Calculated properties

Formula, Case, Functional, Remark, Pseudocubic long-axis length [Å]
La-doped monoclinic HfO₂ (P21/c) with La on 6.25% of cation sites and charge-compensating vacancies on 1.56% of O sites, "in-plane lattice fixed to the polar phase's (111) plane at -3% biaxial strain, most stable orientation of this phase, one Hf₃₀La₂O₆₃ special quasirandom structure", DFT (PBEsol), not checked against measurements, 5.303